Relaxed structures from a DFT study of interstitial H near the interface of ZrO2/SiO2 on Si(001)

They can include metastable forms and reference structures, such as a clean host or a free molecule. Learned potentials proposed many of the starting structures, and made any amorphous part.

A periodic cell (H9O260Si244Zr66, net moment 1 μB), relaxed in HSE06:
579
Lattice="10.8885 10.8885 0 -10.8885 10.8885 0 1.0815 -0.3679 38.1182" pbc="T T T"
O -2.565 8.108 0.227
O -8.034 13.61 0.196
O 2.858 13.611 0.177
O -2.569 18.988 0.243
Si -1.429 9.268 0.285
Si -6.857 14.733 0.32
Si 4.037 14.731 0.304
Si -1.426 20.14 0.3
Si 2.002 7.053 0.397
Si 1.601 12.609 0.435
Si 2.003 17.928 0.406
Si 1.59 1.733 0.466
Si -3.695 6.978 0.507
Si -6.793 9.382 0.454
Si 4.109 9.383 0.455
Si -3.69 17.85 0.523
Si -3.388 12.671 0.581
Si 7.512 12.677 0.598
Si -1.714 14.451 0.636
Si -1.709 3.569 0.652
Si 0.241 8.149 1.568
Si 2.831 10.939 1.645
Si 0.243 19.024 1.58
Si 3.022 5.458 1.741
Si -8.066 10.936 1.653
Si -2.413 10.901 1.736
Si 8.482 10.897 1.742
Si -5.215 13.657 1.682
Si 5.674 13.661 1.68
Si 3.031 16.338 1.742
Si -2.588 5.387 1.815
Si -5.257 8.191 1.771
Si 5.635 8.185 1.776
Si -2.581 16.262 1.824
Si 0.098 2.764 1.901
Si 0.102 13.641 1.87
Si -1.107 6.793 3.013
Si -9.364 9.526 3.028
Si 1.528 9.531 3.019
Si -6.618 12.261 3.004
Si 4.272 12.262 3.001
Si -1.105 17.67 3.022
Si 1.56 4.16 3.101
Si -6.547 6.794 3.149
Si -3.858 9.568 3.071
Si 7.033 9.564 3.074
Si 1.559 15.037 3.086
Si -1.109 1.285 3.222
Si -3.966 4.105 3.176
Si 4.338 6.795 3.151
Si -1.107 12.175 3.209
Si -3.965 14.985 3.181
Si -7.977 8.183 4.409
Si -2.485 8.162 4.392
Si 2.909 8.188 4.406
Si -5.26 10.912 4.409
Si 5.629 10.911 4.406
Si -7.959 13.624 4.404
Si 2.927 13.622 4.398
Si -2.484 19.045 4.395
Si -2.544 2.706 4.458
Si 0.208 5.492 4.463
Si -10.634 10.829 4.523
Si 0.255 10.832 4.514
Si -2.539 13.59 4.458
Si 0.214 16.367 4.462
Si -5.246 5.461 4.557
Si -5.247 16.347 4.557
Si -1.159 4.089 5.792
Si 4.253 4.077 5.828
Si -3.832 6.83 5.823
Si 1.565 6.846 5.801
Si -6.603 9.537 5.783
Si -1.151 9.494 5.815
Si 4.283 9.539 5.781
Si -3.906 12.248 5.803
Si 6.978 12.249 5.8
Si -9.283 12.255 5.81
Si 1.605 12.254 5.807
Si -1.156 14.972 5.795
Si 4.249 14.964 5.822
Si -3.833 17.716 5.825
Si 1.567 17.725 5.801
Si -1.154 20.377 5.82
Si 0.211 2.726 7.15
Si -2.522 10.883 7.134
Si 8.36 10.883 7.132
Si -2.497 5.445 7.185
Si 2.909 5.473 7.154
Si -5.226 8.186 7.158
Si 0.207 8.159 7.188
Si 5.659 8.187 7.156
Si -7.936 10.901 7.182
Si 2.95 10.902 7.18
Si -5.248 13.613 7.164
Si 0.214 13.611 7.153
Si 5.633 13.612 7.16
Si -2.495 16.331 7.185
Si 2.91 16.355 7.156
Si 0.207 19.039 7.187
Si -1.175 1.359 8.491
Si -3.893 4.078 8.514
Si 1.559 4.114 8.505
Si -6.594 6.804 8.511
Si 4.293 6.809 8.512
Si -9.316 9.522 8.518
Si -3.857 9.541 8.518
Si 1.571 9.529 8.523
Si 7.023 9.544 8.519
Si -1.171 12.248 8.499
Si -6.572 12.261 8.545
Si 4.311 12.261 8.545
Si -3.886 14.967 8.522
Si 1.562 14.997 8.51
Si -1.144 6.805 8.555
Si -1.144 17.689 8.559
Si 2.953 2.786 9.849
Si 11.056 10.864 9.841
Si -5.241 5.441 9.882
Si 0.211 5.441 9.903
Si 5.649 5.446 9.882
Si -7.934 8.175 9.881
Si -2.519 8.174 9.898
Si 2.952 8.181 9.883
Si 8.364 8.176 9.893
Si -5.187 10.905 9.887
Si 0.17 10.868 9.855
Si 5.69 10.905 9.893
Si -2.534 13.596 9.882
Si 8.342 13.591 9.871
Si 2.953 13.667 9.859
Si 0.214 16.324 9.907
Si 1.561 1.378 11.078
Si 1.562 12.267 11.101
Si -1.209 4.084 11.205
Si -3.897 6.81 11.236
Si 1.585 6.819 11.239
Si 6.988 6.819 11.239
Si -6.521 9.524 11.215
Si 4.355 9.53 11.229
Si -1.194 14.974 11.226
Si 1.588 17.701 11.241
Si 4.315 4.104 11.287
Si -1.182 9.535 11.288
Si 9.703 9.537 11.277
Si -3.858 12.242 11.307
Si 7.022 12.242 11.308
Si 4.316 14.986 11.292
Si 0.164 2.65 12.432
Si -7.906 10.981 12.396
Si 2.966 10.972 12.431
Si 0.182 13.545 12.469
Si -2.55 5.459 12.593
Si 2.966 5.515 12.626
Si 0.218 8.168 12.601
Si -2.541 16.366 12.592
Si 2.969 16.395 12.631
Si 0.218 19.062 12.589
Si -5.196 8.167 12.657
Si 5.683 8.173 12.665
Si -2.555 10.847 12.722
Si 8.327 10.843 12.715
Si -5.21 13.618 12.671
Si 5.674 13.613 12.684
Si 1.518 4.037 13.701
Si -9.206 9.608 13.721
Si 1.666 9.598 13.768
Si 1.539 14.933 13.752
Si -6.609 12.204 13.94
Si 9.782 12.212 13.932
Si -1.162 6.811 13.954
Si -1.102 12.21 13.954
Si 4.273 12.205 13.961
Si -3.87 15.018 14.024
Si 7.017 15.005 14.045
Si -1.155 17.722 13.962
Si -6.618 6.897 14.072
Si 4.254 6.911 14.084
Si -3.879 9.472 14.176
Si 7.006 9.477 14.18
Si 0.57 0.184 15.135
Si 2.611 2.522 15.062
Si 0.044 5.169 15.076
Si 2.619 13.403 15.119
Si 0.045 16.082 15.095
Si -2.163 2.96 15.211
Si -7.603 8.761 15.19
Si 3.281 8.774 15.242
Si -5.795 10.396 15.237
Si 0.558 11.064 15.19
Si -2.164 13.873 15.193
Si 5.869 5.754 15.34
Si 5.097 10.401 15.252
Si -5.022 5.744 15.364
Si -2.646 7.838 15.502
Si 8.242 7.853 15.515
O 1.564 1.391 15.611
O 1.557 12.274 15.626
O -1.045 4.074 15.684
O -1.054 14.987 15.679
O -3.827 6.761 15.807
O 7.067 6.764 15.788
H 0.838 5.789 16.159
H 0.808 16.704 16.199
O 3.026 3.385 16.377
O -2.737 13.127 16.523
O 8.164 13.092 16.547
O 3.031 14.177 16.485
O 0.298 21.097 16.505
O 0.325 10.246 16.594
H -5.529 10.816 16.643
O 2.48 19.496 16.64
O 2.506 8.661 16.714
H 5.376 10.824 16.655
O 5.178 5.352 16.755
O 5.175 16.226 16.782
O -1.971 8.092 16.988
O -2.009 18.994 17.02
Si 1.279 20.22 17.47
Si 1.303 9.369 17.565
Si 2.587 3.412 17.931
O -0.829 5.929 18.02
Si -3.002 13.601 18.042
Si 2.557 14.275 18.028
O -4.415 14.388 18.034
O 6.463 14.353 18.032
O 1.076 4.011 18.103
Si 7.888 13.584 18.062
O 1.06 14.931 18.131
O -0.894 16.834 18.081
Si -1.081 7.513 18.227
O 0.354 8.255 18.248
Si -5.557 15.518 18.18
Si 5.324 15.486 18.201
O 0.351 19.127 18.203
Si -1.103 18.428 18.256
O -1.658 3.503 18.511
O -8.237 12.791 18.47
O -1.654 14.379 18.523
O 3.826 4.201 18.64
O -8.925 10.258 18.596
Si -0.378 4.511 18.671
O 1.986 10.265 18.726
O 2.559 12.816 18.692
O 3.824 15.073 18.687
Si -0.399 15.417 18.713
O -3.306 12.317 18.945
O 7.616 12.349 19.04
O 5.93 5.58 19.346
O -4.948 5.528 19.379
Si -8.822 11.64 19.411
Si 2.007 11.623 19.612
O -1.833 7.729 19.674
O -1.781 18.751 19.722
O 0.58 1.261 19.858
O 0.479 12.01 20.009
O -4.27 10.13 20.079
O 6.708 10.098 20.066
O -0.18 4.722 20.253
Si -3.414 11.499 20.316
O -0.184 15.638 20.285
Si 7.621 11.424 20.35
O 9.205 11.093 20.61
O -1.878 11.157 20.723
O -7.899 11.443 20.714
Si -4.534 5.175 20.905
Si -4.514 16.111 20.868
O 2.884 11.466 20.956
Si -0.383 1.003 21.111
O -3.068 15.471 21.145
O -3.078 4.553 21.205
Si -0.548 11.897 21.227
Si -1.618 7.961 21.271
Si -1.679 18.937 21.335
Zr -4.853 8.813 21.401
Zr 5.966 8.835 21.376
O -5.606 15.068 21.497
O -4.563 6.637 21.622
O 6.345 6.696 21.562
O -0.457 8.939 21.623
O -4.017 12.299 21.578
O 5.271 15.03 21.553
O 3.273 5.804 21.746
O 7.126 12.111 21.717
O 3.249 16.636 21.742
Zr -1.159 4.429 21.875
Zr -1.179 15.347 21.91
O -0.575 19.911 21.876
O -0.796 2.363 21.955
O -6.727 8.265 21.976
O 4.12 8.275 21.976
O -0.824 13.323 21.984
O 2.825 3.2 22.121
O -1.485 6.559 22.14
O -2.971 8.499 22.078
O 7.831 8.597 22.106
O -1.557 17.511 22.132
Si 3.884 4.396 22.237
O 1.614 18.684 22.229
O 0.49 0.335 22.322
O 1.535 7.654 22.311
O 2.834 14.037 22.283
Si 3.88 15.251 22.317
Si 3.044 18.066 22.44
Si 3.024 7.207 22.491
O 0.068 11.146 22.529
Zr -7.95 12.004 22.603
O 5.362 10.32 22.666
O -5.245 10.15 22.819
Zr 3.134 11.921 22.872
O 0.395 4.731 23.227
Zr 0.681 9.222 23.242
O 0.394 15.701 23.249
Zr 0.757 20.155 23.281
Zr -3.282 6.597 23.383
O 2.564 9.956 23.403
Zr -3.308 17.575 23.404
O -8.205 10.114 23.529
Zr -4.271 11.962 23.513
Zr 6.586 11.773 23.606
O -6.328 12.56 23.728
O 4.89 12.847 23.676
O 1.573 12.671 23.847
O 1.617 1.894 23.856
O 3.87 4.567 23.897
O -4.445 15.989 23.909
O -2.027 4.867 23.998
O -4.416 5.04 23.997
O -2.432 12.985 24.045
O 3.855 15.477 23.965
O -2.047 15.82 23.974
Zr -0.411 1.602 24.059
O 3.372 7.209 24.149
O 8.449 12.904 24.099
O 3.371 18.037 24.083
O -4.946 7.657 24.229
O 5.886 7.667 24.152
Zr -6.483 9.136 24.177
Zr -0.484 12.369 24.191
Zr 1.896 3.862 24.297
Zr 4.447 9.227 24.253
Zr 1.824 14.691 24.282
H -3.033 9.604 24.478
O -3.436 10.437 24.737
Zr -0.413 6.02 24.752
O -2.137 7.424 24.846
O 0.575 7.836 24.801
O 10.71 10.664 24.812
Zr -0.481 16.924 24.815
O 0.585 18.74 24.8
O -0.321 10.515 24.934
O -2.16 18.344 24.894
O 6.274 10.184 24.977
Zr -3.412 14.536 25.037
Zr 5.032 5.962 25.101
Zr 5.031 16.841 25.141
O 3.733 11.22 25.185
Zr 7.533 14.507 25.159
O 0.132 3.04 25.413
O 0.113 13.932 25.408
O 1.414 5.497 25.506
O -6.139 10.702 25.539
O 6.601 12.6 25.615
O 1.349 16.334 25.558
O -4.312 12.564 25.668
Zr -6.309 13.123 25.785
Zr 4.552 13.109 25.835
O 2.729 3.018 26.002
O -7.314 8.629 26.031
O 2.714 13.885 26.017
O -5.354 14.909 26.036
O 3.697 8.786 26.143
O 5.624 14.932 26.108
Zr 2.149 7.325 26.168
Zr 2.092 18.13 26.208
O 6.703 6.28 26.456
O 3.759 6.04 26.641
O -4.209 6.365 26.557
O 8.732 9.755 26.628
O -1.01 5.943 26.653
Zr -4.227 10.75 26.736
O -1.096 16.865 26.703
O 3.737 16.868 26.656
Zr 6.951 10.641 26.83
Zr -2.441 7.4 26.89
Zr 8.346 7.56 26.912
Zr 10.693 10.39 26.91
O -2.859 3.762 27.043
O 1.28 9.125 27.033
O -2.495 9.505 26.964
Zr -0.509 10.284 26.985
Zr 3.004 10.501 27.028
O -9.142 11.552 26.974
O 1.409 11.638 27.01
O -1.059 12.223 27.111
O -2.988 14.573 27.054
O 1.355 19.94 27.129
O -0.804 1.409 27.225
Zr -7.532 10.268 27.21
Zr 1.068 2.599 27.295
Zr 0.94 13.576 27.316
O 4.683 11.846 27.475
O -6.288 12.055 27.563
O 6.574 8.868 27.695
O -5.36 9.383 27.736
Zr -4.36 15.789 28.013
Zr -4.353 4.921 28.075
O -0.78 7.865 28.13
O 1.912 6.848 28.19
O 1.89 17.675 28.248
O -0.881 18.762 28.183
O -0.433 3.886 28.35
O -3.707 11.942 28.301
O 7.3 12.029 28.271
O -0.536 14.737 28.32
Zr -1.937 2.486 28.523
O 2.26 3.767 28.469
Zr -2.085 13.304 28.472
O 2.259 14.628 28.478
Zr 3.434 5.462 28.664
O -2.724 6.103 28.67
O 4.939 14.603 28.654
O -5.98 14.701 28.681
Zr 3.409 16.318 28.674
O -2.829 17.029 28.69
Zr -0.783 5.824 28.918
Zr -0.907 16.704 28.905
O -5.662 6.447 28.999
O 5.218 6.486 28.982
O 2.851 9.684 29.003
O -0.267 10.293 29.045
O 10.681 10.291 29.011
Zr 0.918 8.506 29.14
O -7.94 9.59 29.119
Zr 0.856 19.35 29.177
Zr 5.624 12.738 29.345
Zr -5.329 12.763 29.384
O 0.93 1.834 29.524
Zr 5.792 8.38 29.535
Zr -5.31 8.459 29.533
O 0.915 12.741 29.522
O -3.614 14.286 29.564
O 7.335 14.321 29.551
O 5.423 10.544 29.818
O -5.505 10.686 30.084
O 3.743 12.41 30.05
O -7.222 12.465 30.109
O 0.259 6.941 30.288
O 0.162 17.804 30.309
Zr 2.311 3.019 30.383
O -3.581 8.363 30.368
O -1.649 12.716 30.387
O 9.271 12.733 30.417
Zr 2.349 13.838 30.388
O 2.846 5.144 30.53
O 2.885 15.982 30.546
O 7.391 8.236 30.551
Zr 3.604 10.382 30.689
Zr 10.889 11.349 30.748
Zr -0.018 11.379 30.744
Zr -7.308 10.466 30.816
O -1.308 4.648 30.937
O -1.324 15.504 30.941
O 1 9.385 31.042
O 4.468 8.537 31.088
O 0.935 20.238 31.069
O -6.464 8.551 31.157
O 5.866 13.381 31.417
O -5.06 13.417 31.457
Zr -2.978 14.124 31.549
Zr 7.937 14.127 31.557
O 1.896 0.864 31.849
O 1.961 11.783 31.781
O 1.056 3.72 31.89
Si -3.179 8.463 31.938
O 1.071 14.574 31.868
Si 7.708 8.42 32.122
O 3.503 3.437 32.245
Si -0.305 4.537 32.188
O -1.695 7.932 32.151
O 3.538 14.291 32.245
Si -0.3 15.379 32.172
O -3.799 4.917 32.252
Zr 0.286 7.925 32.309
O -3.798 15.823 32.273
Zr 0.266 18.765 32.35
O 2.438 7.249 32.448
O -3.413 9.976 32.437
O 9.874 10.95 32.445
O -1.718 18.757 32.39
O 7.451 9.96 32.52
O -0.994 10.985 32.463
O 2.423 18.104 32.464
Zr 2.527 5.225 32.656
Si -6.086 13.514 32.708
Si 4.852 13.492 32.691
Zr 2.524 16.072 32.657
O 0.334 5.872 32.815
O -4.297 7.589 32.803
O -3.046 12.607 32.795
O 7.851 12.603 32.801
O 0.35 16.706 32.812
O 6.525 7.592 32.946
O 3.2 9.864 32.887
O -7.721 9.866 32.968
Si -2.477 11.135 33.089
Si 8.416 11.134 33.112
O -6.696 12.041 33.076
O 4.264 12.019 33.066
Si -4.459 5.982 33.237
O 4.749 5.965 33.156
Zr -6.83 7.975 33.193
Zr 4.093 7.991 33.161
Si -8.2 11.388 33.24
Si 2.749 11.391 33.169
O 4.782 16.883 33.167
O -1.104 3.635 33.307
Si 6.394 5.944 33.288
O -1.085 14.481 33.299
O 5.448 14.189 34.04
O 0.257 8.745 34.116
O -5.484 14.202 34.059
O 0.292 19.595 34.151
O 1.928 11.692 34.491
O 1.877 0.806 34.56
O 2.431 5.248 34.613
O 2.451 16.108 34.615
O -3.67 5.894 34.662
O -2.658 10.954 34.711
O 8.278 10.975 34.736
O -3.696 16.729 34.707
Si -0.891 14.319 34.947
Si -0.901 3.468 34.958
O 3.437 7.646 35.017
O 3.406 18.516 35.046
O 0.62 2.922 35.325
O 0.634 13.775 35.311
O -1.627 7.485 35.44
O -1.265 4.93 35.527
O -2.077 13.37 35.455
O 3.498 13.419 35.534
O 8.8 13.409 35.465
O -1.267 15.781 35.516
O -1.632 18.337 35.46
O 3.476 2.534 35.561
Si 2.45 6.496 35.637
Si -0.142 8.167 35.559
Si 1.969 12.838 35.644
Si -5.785 13.679 35.584
Si 5.123 13.676 35.566
Si -0.141 19.01 35.582
Si 1.941 1.976 35.686
Si -2.408 6.088 35.67
Si -3.078 12.122 35.744
O -4.687 12.463 35.713
O 6.215 12.457 35.716
Si -2.41 16.935 35.686
Si 2.44 17.345 35.654
Si 7.828 12.141 35.759
O 0.949 7.035 35.916
O 0.93 17.856 35.937
O -0.095 9.235 36.811
O -5.457 14.672 36.836
O 5.443 14.672 36.821
O -0.083 20.088 36.824
O 1.855 1.274 37.142
O 2.86 5.917 37.1
O 1.89 12.127 37.099
O 2.861 16.776 37.117
O -3.055 6.035 37.159
O -2.742 11.664 37.249
O -3.038 16.884 37.183
O 8.167 11.68 37.26
H -0.141 3.623 37.443
H -5.069 9.587 37.36
H 5.839 9.587 37.364
H -0.151 14.516 37.429
O -6.793 7.88 38.102
O 4.104 7.888 38.101
